Q: What does WC give for Zr3Ni2Ga (No. 123) (remark: doubtful: it includes the strain energy of another functional's geometry)?
A: The formation energy per atom is -0.4 eV/atom.

Task: estimate the r2SCAN result for TiNi2 (Cmcm) (+1% uniaxial strain along [010]).
Answer: longest Ni–neighbour distance in the first coordination sphere 2.780 Å and average Poisson strain -0.344 %

Q: What does MACE-MPA-0 (machine-learned potential) give for Nb4B2SnTe (P-6m2) (-1.2% uniaxial strain along [11-20])?
A: The lowest zone-center optical phonon frequency (negative if imaginary) is 74.30 1/cm.

Q: What does r2SCAN give for K2NaTaO8 (No. 121)?
A: The conduction-band effective mass is 1.44 m₀.